Calculated properties

compound & symmetry & system & functional & remark & result \\
\hline
nickeline (NiAs) & - & (10$\bar{1}$0) facet, film 6.3 angstroms in thickness & r²SCAN+rVV10 & - & work function φ 5.17 eV \\
ordered RuP$_{0.5}$As$_{0.5}$ & Pmn2$_1$, #31 & (010) facet, film 16.9 angstroms in thickness & PW91 & - & DOS within ~0.2 eV of E$_F$ 0.747 states/eV per atom \\
HfPtSe$_4$ & P2/m, #10 & - & PBE+D3(BJ) & - & volume per atom 22.4 Å³ per atom \\
ordered Ta$_{0.5}$Nb$_{0.5}$Cr$_2$ & P6$_3$mc, #186 & - & optB88-vdW & doubtful: it includes the strain energy of another functional's geometry & energy of mixing ΔE$_{mix}$ (reference states: TaCr$_2$ and NbCr$_2$, both in space group P63/mmc) -0.169 meV per atom \\